First-principles data

B3LYP-D4/C-PCM run on cleavage of the B–O bond in the [B(OH)3-OH]⁻ anion by aqueous HF, 3 further explicit waters, etchant at 1 mol/L, dissociative path (remark: this method missed its lab check) finished: G(top) − G(bottom) at 25 °C for the two points that set the ωB97M-V barrier = 33.2 kJ/mol
PBE0-D3(BJ)//ωB97X-D3(BJ) run on the gas-phase dissociative electron attachment e⁻ + PHBr → PBr⁻ + H (remark: not checked against measurements) finished: 0 K thermochemical threshold energy = 1.76 eV